Calculations on Ti3Sb [Pm-3m] with r2SCAN yield a largest spin moment within a sphere of 0.54 μB.

With r2SCAN+U, we obtain for AlFeBi2O6 [R3] a largest spin moment within a sphere of 3.95 μB.

Calculations on Al3Mn4 [C2/m] with r2SCAN yield a largest spin moment within a sphere of 3.48 μB.

Calculations on Sr2IO5 [C2] with r2SCAN yield a largest spin moment within a sphere of 0.17 μB.